Simulation summary

With HSE06, we obtain for O interstitial near SiO$_2$ on polar-face 4H-SiC (0.6 Å into the amorphous SiO2 from interface 2, the C face, (000-1), of 4H-SiC against SiO2, bonded to 1 C + 2 Si at charge +2, bonded to 2 Si at charge -2) (remark: one site in one model; one charge is only metastable; its depth differs with its charge; this method missed its lab check) a (+2/0) charge transition level above the VBM of 4H-SiC of -0.18 eV, a thermodynamic charge-transition level ε(+2/0) below the conduction-band minimum of 4H-SiC of 3.31 eV, a Fermi level above the amorphous SiO$_2$ VBM at which charge states +2 and 0 have equal formation energy of 2.14 eV and an E$_{CBM}$(a-SiO$_2$) − ε(+2/0) of 5.33 eV.